bare Mo(110), reaction Si(NCO)4 → Si(NCO)3* + NCO* at a full inhibitor layer of aniline (bound by aniline → C6H6N* + ½ H2; 2.6 per nm²), less one molecule per cell,, 1.54 nm² cell, gas at 10 Pa
functional: transition-state theory on r2SCAN+rVV10
remark: not checked against measurements; with estimated vibrations
log10 of the reverse rate constant in s⁻¹ (250 °C): 12.1
log10 of the forward rate per site in s⁻¹, ignoring the reverse reaction (250 °C): 4.2

pristine TiN(100), reaction [C7H6O]* + Ru(tmm)(CO)3 → [C7H6O]Ru(tmm)(CO)2* + CO (Ru(tmm)(CO)3 = tricarbonyl(trimethylenemethane)ruthenium) at a full inhibitor layer of benzaldehyde (bound by benzaldehyde → benzaldehyde*; 2.2 per nm²), 1.78 nm² supercell, gas pressure 10 Pa
functional: transition-state theory on r2SCAN+rVV10
remark: not checked against measurements; a higher saddle may lie on the way; an unconfirmed saddle; its electronic state is in doubt; other bonds change too; with estimated vibrations
log10 of the reverse rate constant in s⁻¹ (250 °C): 7.8

clean (110) facet of W, reaction C4H11OSi* → CH3* + C3H8OSi* at a full inhibitor layer of methoxytrimethylsilane (bound by SiMe3(OMe) → SiC4H11O* + ½ H2; 2.7 per nm²), cell footprint 1.48 nm²
functional: transition-state theory on rev-vdW-DF2//r2SCAN+rVV10
remark: r2SCAN+rVV10 missed its lab check on layers' densities and losses; other bonds change too; some of the layer's molecules broke further as it was packed; the products may lie far above their lowest places; with estimated vibrations
log10 of the reverse rate constant in s⁻¹ (250 °C): -11.3

bare Ru(0001), reaction Ir(MeCp)(chd) → Ir(chd)* + MeCp* (Ir(MeCp)(chd) = (1,3-cyclohexadiene)(methylcyclopentadienyl)iridium), 1.01 nm² cell, gas at 10 Pa
functional: transition-state theory on optB88-vdW//r2SCAN+rVV10
remark: r2SCAN+rVV10 missed its lab check on sticking probabilities; a higher saddle may lie on the way; crowded by its periodic images
log10 of the reverse rate constant in s⁻¹ (250 °C): 4.9
log10 of the reaction probability per collision (250 °C): 0.0

bare amorphous HfO2 surface, reaction [C6H5N]H* + Ru(EtCp)2 → [C6H5N]Ru(EtCp)* + EtCpH (Ru(EtCp)2 = bis(ethylcyclopentadienyl)ruthenium) at a full inhibitor layer of aniline (bound by aniline → C6H6N* + H*; 1.7 per nm²), 1.19 nm² supercell, gas pressure 10 Pa
functional: transition-state theory on ωB97M-V//r2SCAN+rVV10
remark: not checked against measurements; one patch of a glass that a learned potential made; with estimated vibrations
log10 of the reverse rate constant in s⁻¹ (250 °C): 2.8
Arrhenius activation energy of desorption of the gaseous product (250 °C): 0.58 eV
log10 of the rate constant of desorption of the gaseous product in s⁻¹ (250 °C): 12.1
log10 of the reaction probability per collision (250 °C): -31.1

amorphous MoO3 with 4.1 OH per nm² (a model of molybdenum's native oxide), carrying the product of Ru(cymene)(chd) → Ru(cymene)* + chd, reaction Ru(cymene)* + H2 → RuH(cymene)* + H* (with that H on an atom that held the fragment), 1.46 nm² supercell, gas pressure 10 Pa
functional: transition-state theory on r2SCAN+rVV10
remark: not checked against measurements; a lower path may exist; from a constrained structure, not a true saddle; one patch of a glass that a learned potential made; the precursor's own reaction is doubtful; with estimated vibrations
log10 of the reverse rate constant in s⁻¹ (250 °C): 10.9

distorted bare cubic TaN(100) surface, reaction MoOF4 → MoF4* + O*, 1.54 nm² supercell, gas pressure 10 Pa
functional: transition-state theory on r2SCAN+rVV10
remark: this method missed its lab check on sticking probabilities; a lower path may exist; a structure isn't fully relaxed; its electronic state is in doubt; other bonds change too; the ideal slab's distortion is peculiar to this cell
log10 of the reverse rate constant in s⁻¹ (250 °C): -7.4

clean (111) facet of Cu, reaction C6H9* + H2 → BuCCH + H* at a full inhibitor layer of 1-hexyne (bound by BuCCH → C6H9* + ½ H2; 6.1 per nm²), 1.48 nm² supercell, gas pressure 10 Pa
functional: transition-state theory on optB88-vdW//r2SCAN+rVV10
remark: r2SCAN+rVV10 missed its lab check on layers' densities and losses; a higher saddle may lie on the way; a lower path may exist
log10 of the reverse rate constant in s⁻¹ (250 °C): 2.1
log10 of the reaction probability per collision (250 °C): -15.4